| Compound | Symmetry | System | Functional | ΔEf [eV] |
|---|---|---|---|---|
| CdZn₂O₃ | Cmc2₁ | neutral Cd self-interstitial, 24-atom supercell, elemental reference states | DFT-r2SCAN | 3.36 |
| Ga₃AlAsSb₃ | R3m | neutral Ga on the Al site, biaxial ε∥ = -1.5%, (0001) plane in the ordered lattice's basis, cell size 32 atoms, μi at pure-element values | PET-MAD-S 1.6 (machine-learned potential) | 0.28 |